Simulation summary

RbH$_{2}$ICl$_{8}$ (P$\bar{1}$)
functional: r²SCAN+rVV10
hole mass (at 3° from [1−10]): 2.0 m_e
hole mass (at 5° from [110]): 17 m_e
hole mass (at 4° from the normal to the ab plane): 46 m_e

Ga$_{2}$SnBr$_{6}$ (R3)
functional: r²SCAN+rVV10
hole mass (in the ab plane): 2.4 m_e
hole mass (along c): 0.50 m_e

C$_{7}$H$_{5}$ClO$_{3}$ (P2$_{1}$/c)
functional: r²SCAN+rVV10
hole mass (along a): 1.0 m_e

CsCaP$_{3}$O$_{9}$ (Pnma)
functional: r2SCAN meta-GGA
hole mass (along b): 2.2 m_e

Pb₂RuCl₈ (C2/m)
functional: r²SCAN+rVV10
hole mass (along b): 1.8 m_e
hole mass (at 3° from a): 4.3 m_e
hole mass (at 3° from the normal to the ab plane): 21 m_e

AsTeBr (P3m1)
functional: r²SCAN+rVV10
hole mass (in the ab plane): 0.76 m_e
hole mass (along c): 0.64 m_e

Tl$_{2}$HgF$_{4}$ (Cmmm)
functional: r2SCAN meta-GGA
hole mass (along c): 0.43 m_e
hole mass (along b): 0.82 m_e
hole mass (along a): 1.6 m_e

cobalt(II) orthoborate (Co$_{3}$(BO$_{3}$)$_{2}$) (P2$_{1}$2$_{1}$2)
functional: r²SCAN+U
hole mass (along a): 14 m_e
hole mass (along c): 26 m_e
hole mass (along b): 27 m_e

CaMg$_{2}$Cl$_{6}$·12H$_{2}$O (R$\bar{3}$)
functional: r²SCAN+rVV10
hole mass (in the ab plane): 17 m_e
hole mass (along c): 50 m_e

Cs2Rb3AgCl6 (C2/m)
functional: r²SCAN+rVV10
hole mass (at 2° from [101]): 13 m_e

TlCr$_{3}$O$_{8}$ (P$\bar{3}$)
functional: r²SCAN+U
hole mass (in the ab plane): 2.6 m_e
hole mass (along c): 35 m_e

AgSb2O6 (C2/m)
functional: r2SCAN meta-GGA
hole mass (at 29° from c): 0.78 m_e
hole mass (along b): 1.0 m_e